Computed values

The Sb_{Te} defect in magnesium zinc beryllium telluride (MgZn2BeTe4) (space group Pc) was studied in r²SCAN, against HSE06's band edges, where its ionisation energy E_A of the antimony acceptor measured from the valence-band edge equals 0.78 eV and its ionization energy of the deepest defect level, measured from the nearer band edge equals 0.78 eV. The Sb_{Te} defect in ordered Mg0.5Zn0.5Te (space group Pna2_1) was studied in r²SCAN, against HSE06's band edges, where its ionisation energy E_A of the antimony acceptor measured from the valence-band edge equals 0.91 eV and its ionization energy of the deepest defect level, measured from the nearer band edge equals 0.91 eV.